Computed values

| crystal | case | functional | remark | result |
|---|---|---|---|---|
| amorphous multicomponent oxide with In, Ga and Zn cations in a mole ratio of 1:4:1 | O atom (bonded to 2 In and 1 Ga at 1.89 to 2.16 Å), no defects, quench #2 | LAK on r2SCAN geometries | such values missed their lab check; a learned potential made the glass | quadrupole coupling C_Q of ¹⁷O 4.95 MHz |
| gas-phase dissociative electron attachment e⁻ + WCp → W + Cp⁻ | - | ωB97M-V//ωB97X-D3(BJ) | not checked against measurements; a ground state's spin is unsure; a structure keeps a stray imaginary mode | thermochemical threshold energy at 0 K 1.60 eV |